DFT results

- gaseous Se(OMe)2, name: dimethoxoselenium: ωB97M-V//ωB97X-D3(BJ) Se 4p contribution to the orbital from which the electron is removed in vertical ionisation 83 %, O 2p contribution to the orbital from which the electron is removed in vertical ionisation 11 %, rms radius of the orbital vacated by ionization without geometry relaxation 1.5 Å
- gaseous SeHBr, name: bromohydridoselenium: ωB97M-V//ωB97X-D3(BJ) Se 4p contribution to the orbital from which the electron is removed in vertical ionisation 74 %, Br 4p contribution to the orbital from which the electron is removed in vertical ionisation 26 %, rms radius of the orbital vacated by ionization without geometry relaxation 1.7 Å
- gaseous Se(SiMe3), name: (trimethylsilyl)selenium: ωB97M-V//ωB97X-D3(BJ) Se 4p contribution to the orbital from which the electron is removed in vertical ionisation 92 %, C 2p contribution to the orbital from which the electron is removed in vertical ionisation 5 %, rms radius of the orbital vacated by ionization without geometry relaxation 1.6 Å